Compound & Space group & System & Functional & Remark & Result \\
\hline
Br1 N1 W1 & Cmmm, No. 65 & - & PBEsol & - & density of states within about 0.2 eV of the Fermi level 0.671 states/eV per atom \\
Co7 Ge6 V4 & Im-3m, No. 229 & with the lattice vectors of Ti4Co7Ge6 & LDA & - & computed band gap 0.00 eV \\
Cs1 F6 Fe1 Mn1 & Imma, No. 74 & - & PBE+U & - & volume 17.4 Å³/atom \\
ordered Hf0.5Zr0.5O2 & P-4m2, No. 115 & with the lattice vectors of HfTiO4 & r²SCAN0 & - & computed band gap 7.24 eV \\
Ag1 Hg1 P1 S3 & Cc, No. 9 & - & LDA & - & mean electron mass 0.44 m_e \\
Bi3 Sr4 & I-43d, No. 220 & - & PBEsol & doubtful & density of states within about 0.4 eV of the Fermi level 0.561 states/eV per atom \\
ordered GaSe0.5S0.5 & P-6m2, No. 187 & -2.4% uniaxial deformation along [1-100], cell otherwise fixed & PBE+D3(BJ) & - & mean electron mass 0.56 m_e \\
GeO & - & sheet & HSE06 & - & computed band gap 3.58 eV \\
lutetium sesquisulfide & R-3c, No. 167 & - & TPSS & doubtful: the result may have an error that comes from the set-up or the analysis & mean electron mass 0.83 m_e \\
CaLu2ZrCu4 & R-3m & -0.75% uniaxial strain along [0001] & PBE & - & density of states within about 0.2 eV of the Fermi level 0.772 states/eV per atom; energy relative to the unstrained cell 0.371 meV/atom; uniaxial stress, positive in tension -0.583 GPa \\
CsCl-type ScAg & - & - & PBEsol & - & density of states within about 0.2 eV of the Fermi level 0.839 states/eV per atom; mean Fermi velocity 4.452 10⁵ m/s; shear modulus (Hill average) 32.27 GPa; Young's modulus (Hill average) 86.73 GPa; elastic constant C11 115.6 GPa; elastic constant C12 80.96 GPa \\
Ba2 Cu1 Hg1 O4 & P4/mmm, No. 123 & - & SevenNet-l3i5 (machine-learned potential) & - & volume 18.9 Å³/atom \\